Simulation summary

K2FeF5 in Pnma | r2SCAN+U | density of states effective mass for electrons 28 mₑ | conduction band effective density of states N<sub>c</sub> at 300 K 3.7e+21 per cm³ | gap to the next-higher conduction band in the same spin channel 0.00 eV | hole effective mass m<sub>h</sub>* 41 mₑ | hole DOS mass m<sub>dh</sub> 27 mₑ | valence band effective density of states N<sub>v</sub> at 300 K 3.6e+21 per cm³
C17H18O2 in P21 | r2SCAN+rVV10 | elastic tensor component C<sub>11</sub> 15.1 GPa | elastic tensor component C<sub>12</sub> 13.3 GPa | elastic tensor component C<sub>13</sub> 9.5 GPa | elastic tensor component C<sub>22</sub> 14.2 GPa | elastic tensor component C<sub>23</sub> 7.4 GPa | elastic tensor component C<sub>33</sub> 22.1 GPa
B2 FeRh in Pm-3m | r2SCAN meta-GGA | reflectance dip wavelength 580 nm | reflectance R(λ<sub>dip</sub>) 54 %
Zr2CrIn in P4/mmm | r2SCAN meta-GGA | EFG V<sub>zz</sub> (Zr) 1.15 ×10²¹ V/m² | electric field gradient asymmetry η at the zirconium nucleus 0.00 | magnitude of the Zr quadrupole coupling constant 4.89 MHz | position of the highest-frequency peak in the zirconium NQR spectrum 1.47 MHz | EFG V<sub>zz</sub> (Cr) 3.83 ×10²¹ V/m² | electric field gradient asymmetry η at the chromium nucleus 0.00
HfPt2Cu in Pmmn | r2SCAN meta-GGA | average Bader charge of Hf 1.92 e | average Bader charge of Pt -1.00 e | average Bader charge of Cu 0.07 e
RhMoO4 in I41md | r2SCAN+U | largest magnetic moment from the spin density integrated over an atomic sphere 0.70 μ_B | energy of the lowest competing magnetic order relative to the lowest altermagnetic order -21 meV per magnetic atom
CaCu<sub>2</sub>GeSe<sub>4</sub> in I-42m | r2SCAN meta-GGA | V/N 24.0 Å^3/atom
La<sub>2</sub>Ir<sub>3</sub>CuSi<sub>4</sub> in P-4m2 | r2SCAN meta-GGA | closest Ir–Si contact distance 2.43 angstrom | closest Cu–Si contact distance 2.47 angstrom | closest La–Ir contact distance 3.22 angstrom